Task: estimate the transition-state theory on rev-vdW-DF2//r2SCAN+rVV10 result for MoO2Cl2 adsorbed on a full inhibitor layer of butylphosphonic acid (bound by BuPO3H2 → PC4H10O3* + ½ H2; 5.7 per nm²), less one molecule per cell, on bare Ru(0001) (1.57 nm² cell) (remark: not checked against measurements; the reference layer relaxed to a lower form; with estimated vibrations).
Answer: Arrhenius activation energy of molecular desorption (400 °C) 1.86 eV, log10 of the rate constant of molecular desorption in s⁻¹ (250 °C) -0.5, log10 of the rate constant of molecular desorption in s⁻¹ (400 °C) 3.5 and log10 of the rate constant of molecular desorption in s⁻¹ (550 °C) 6.0

Q: What does transition-state theory on r2SCAN+rVV10 give for ZrCl4 adsorbed on pristine W(110) (surface cell area 1.13 nm²) (remark: the adsorbed molecule has a nearly broken bond)?
A: The Arrhenius activation energy of molecular desorption (250 °C) is 3.34 eV, the log10 of the prefactor of molecular desorption in s⁻¹ (250 °C) is 17.7, the log10 of the rate constant of molecular desorption in s⁻¹ (150 °C) is -22.1, the log10 of the rate constant of molecular desorption in s⁻¹ (250 °C) is -14.5, the log10 of the rate constant of molecular desorption in s⁻¹ (350 °C) is -9.3 and the log10 of the rate constant of molecular desorption in s⁻¹ (450 °C) is -5.6.

Task: estimate the transition-state theory on rev-vdW-DF2//r2SCAN+rVV10 result for bis(cyclopentadienyl)ruthenium adsorbed on a full inhibitor layer of trimethoxy(propyl)silane (bound by Si(nPr)(OMe)3 + H* → SiC5H13O2* + CH4O; 2.8 per nm²) on amorphous SiO2 with 4.1 OH per nm² (1.45 nm² cell) (remark: not checked against measurements; one patch of a glass that a learned potential made; the slab has a lower form; with estimated vibrations).
Answer: Arrhenius activation energy of molecular desorption (250 °C) 0.37 eV, log10 of the rate constant of molecular desorption in s⁻¹ (150 °C) 11.8 and log10 of the rate constant of molecular desorption in s⁻¹ (250 °C) 12.7

Task: estimate the transition-state theory on r2SCAN+rVV10 result for tetrakis(dimethylamido)hafnium adsorbed on bare amorphous HfO2 (1.19 nm² cell) (remark: one patch of a glass that a learned potential made; the adsorbed molecule has a nearly broken bond).
Answer: Arrhenius activation energy of molecular desorption (250 °C) 3.75 eV, log10 of the prefactor of molecular desorption in s⁻¹ (250 °C) 23.3, log10 of the rate constant of molecular desorption in s⁻¹ (150 °C) -21.4, log10 of the rate constant of molecular desorption in s⁻¹ (250 °C) -12.9, log10 of the rate constant of molecular desorption in s⁻¹ (350 °C) -7.1 and log10 of the rate constant of molecular desorption in s⁻¹ (450 °C) -2.9

Task: estimate the transition-state theory on rev-vdW-DF2//r2SCAN+rVV10 result for hexamethyldisilazane adsorbed on bare TiN(100) slab (surface cell area 1.16 nm²) (remark: not checked against measurements).
Answer: Arrhenius activation energy of molecular desorption (250 °C) 0.68 eV, log10 of the rate constant of molecular desorption in s⁻¹ (150 °C) 10.5 and log10 of the rate constant of molecular desorption in s⁻¹ (250 °C) 12.1

Task: estimate the transition-state theory on optB88-vdW//r2SCAN+rVV10 result for bis(dimethylamino)dimethylsilane adsorbed on amorphous WO$_{3}$ surface bearing 4.1 OH groups per square nanometer, a model of the native oxide on W metal (surface cell area 1.46 nm²) (remark: not checked against measurements; one patch of a glass that a learned potential made).
Answer: Arrhenius activation energy of molecular desorption (250 °C) 1.22 eV, log10 of the rate constant of molecular desorption in s⁻¹ (150 °C) 6.6, log10 of the rate constant of molecular desorption in s⁻¹ (250 °C) 9.4, log10 of the rate constant of molecular desorption in s⁻¹ (350 °C) 11.3 and log10 of the rate constant of molecular desorption in s⁻¹ (450 °C) 12.6

Q: What does transition-state theory on ωB97M-V//r2SCAN+rVV10 give for methoxo(methyl)bis(methylcyclopentadienyl)hafnium adsorbed on a full inhibitor layer of acetic acid (bound by AcOH + NH2* → C2H3O2* + NH3; 4.3 per nm²), less one molecule per cell, on a-Si$_{3}$N$_{4}$ slab terminated by NH$_{2}$ (4.3 nm⁻²) and NH (4.3 nm⁻²) (surface cell area 1.16 nm²) (remark: not checked against measurements; one patch of a glass that a learned potential made; the slab has a lower form; with estimated vibrations)?
A: The Arrhenius activation energy of molecular desorption (250 °C) is 1.10 eV, the log10 of the rate constant of molecular desorption in s⁻¹ (150 °C) is 5.6, the log10 of the rate constant of molecular desorption in s⁻¹ (250 °C) is 8.1 and the log10 of the rate constant of molecular desorption in s⁻¹ (350 °C) is 9.8.

Task: estimate the transition-state theory on r2SCAN+rVV10 result for H2O adsorbed on a full inhibitor layer of aniline (bound by aniline + OH* → C6H6N* + H2O; 3.6 per nm²) on wurtzite CoO(0001) with 5.7 bridging OH per nm² (a model of cobalt's native oxide) (1.40 nm² cell) (remark: this method missed its lab check on layers' densities and losses; includes a rearrangement of the surface).
Answer: Arrhenius activation energy of molecular desorption (250 °C) 0.83 eV, log10 of the prefactor of molecular desorption in s⁻¹ (250 °C) 17.1, log10 of the rate constant of molecular desorption in s⁻¹ (150 °C) 7.2, log10 of the rate constant of molecular desorption in s⁻¹ (250 °C) 9.1, log10 of the rate constant of molecular desorption in s⁻¹ (350 °C) 10.3 and log10 of the rate constant of molecular desorption in s⁻¹ (450 °C) 11.2

Task: estimate the transition-state theory on r2SCAN+rVV10 result for (dimethylamino)trimethylsilane adsorbed on OH-terminated hexagonal La$_{2}$O$_{3}$(0001) at a coverage of 10.0 OH nm⁻² (surface cell area 1.20 nm²) (remark: not checked against measurements; the slab has a lower form; the surface has many forms, and lower ones may exist).
Answer: Arrhenius activation energy of molecular desorption (250 °C) 0.68 eV, log10 of the prefactor of molecular desorption in s⁻¹ (250 °C) 18.0, log10 of the rate constant of molecular desorption in s⁻¹ (150 °C) 9.9, log10 of the rate constant of molecular desorption in s⁻¹ (250 °C) 11.5 and log10 of the rate constant of molecular desorption in s⁻¹ (350 °C) 12.5

Task: estimate the transition-state theory on ωB97M-V//r2SCAN+rVV10 result for tetraisopropoxohafnium adsorbed on a-Al$_{2}$O$_{3}$ (7.2 OH/nm²) (surface cell area 2.22 nm²) (remark: not checked against measurements; includes a surface proton's move; one patch of a glass that a learned potential made; the slab has a lower form).
Answer: Arrhenius activation energy of molecular desorption (250 °C) 2.86 eV, log10 of the rate constant of molecular desorption in s⁻¹ (150 °C) -11.3, log10 of the rate constant of molecular desorption in s⁻¹ (250 °C) -4.8, log10 of the rate constant of molecular desorption in s⁻¹ (350 °C) -0.4 and log10 of the rate constant of molecular desorption in s⁻¹ (450 °C) 2.8

Q: What does transition-state theory on rev-vdW-DF2//r2SCAN+rVV10 give for bis(ethylcyclopentadienyl)ruthenium adsorbed on a full inhibitor layer of pyrrole (bound by pyrrole → C4H4N* + ½ H2; 4.0 per nm²) on pristine Cu(111) (surface cell area 1.48 nm²) (remark: not checked against measurements; with estimated vibrations)?
A: The Arrhenius activation energy of molecular desorption (250 °C) is 0.81 eV, the log10 of the rate constant of molecular desorption in s⁻¹ (150 °C) is 8.5, the log10 of the rate constant of molecular desorption in s⁻¹ (250 °C) is 10.4 and the log10 of the rate constant of molecular desorption in s⁻¹ (350 °C) is 11.7.

Q: What does transition-state theory on rev-vdW-DF2//r2SCAN+rVV10 give for tricarbonyl(trimethylenemethane)ruthenium adsorbed on a full inhibitor layer of trimethoxy(propyl)silane (bound by Si(nPr)(OMe)3 → SiC5H13O2* + CH2O* + ½ H2; 2.0 per nm²), less one molecule per cell, on pristine Mo(110) (surface cell area 1.54 nm²) (remark: not checked against measurements; the adsorbed molecule has taken so much charge that it has all but reacted; with estimated vibrations)?
A: The Arrhenius activation energy of molecular desorption (250 °C) is 5.05 eV, the log10 of the rate constant of molecular desorption in s⁻¹ (150 °C) is -40.3, the log10 of the rate constant of molecular desorption in s⁻¹ (250 °C) is -28.8 and the log10 of the rate constant of molecular desorption in s⁻¹ (350 °C) is -21.0.

Q: What does transition-state theory on rev-vdW-DF2//r2SCAN+rVV10 give for trichloro(cyclopentadienyl)hafnium adsorbed on native copper oxide modeled as Cu$_{2}$O(100) with 5.6 bridging OH nm⁻² (surface cell area 1.43 nm²) (remark: not checked against measurements; includes a rearrangement of the surface)?
A: The Arrhenius activation energy of molecular desorption (250 °C) is 0.95 eV, the log10 of the rate constant of molecular desorption in s⁻¹ (150 °C) is 7.0, the log10 of the rate constant of molecular desorption in s⁻¹ (250 °C) is 9.2, the log10 of the rate constant of molecular desorption in s⁻¹ (350 °C) is 10.7 and the log10 of the rate constant of molecular desorption in s⁻¹ (450 °C) is 11.7.

Q: What does transition-state theory on r2SCAN+rVV10 give for tetrakis(dimethylamido)hafnium adsorbed on a full inhibitor layer of pyridine (bound by pyridine → C5H4N* + H*; 3.8 per nm²) on bare C54-TiSi2(001) (1.57 nm² cell) (remark: not checked against measurements; the slab has a lower form; with estimated vibrations)?
A: The Arrhenius activation energy of molecular desorption (250 °C) is 0.63 eV, the log10 of the prefactor of molecular desorption in s⁻¹ (250 °C) is 19.1, the log10 of the rate constant of molecular desorption in s⁻¹ (150 °C) is 11.6 and the log10 of the rate constant of molecular desorption in s⁻¹ (250 °C) is 13.0.

Task: estimate the transition-state theory on optB88-vdW//r2SCAN+rVV10 result for MoO2Cl2 adsorbed on a full inhibitor layer of acetic acid (bound by AcOH + OH* → C2H3O2* + H2O; 4.5 per nm²), less one molecule per cell, on hydroxylated monoclinic ZrO2(-111), with 4.5 bridging OH per nm² (1.33 nm² cell) (remark: not checked against measurements; with estimated vibrations).
Answer: Arrhenius activation energy of molecular desorption (400 °C) 1.87 eV, log10 of the rate constant of molecular desorption in s⁻¹ (250 °C) 0.5, log10 of the rate constant of molecular desorption in s⁻¹ (400 °C) 4.6 and log10 of the rate constant of molecular desorption in s⁻¹ (550 °C) 7.1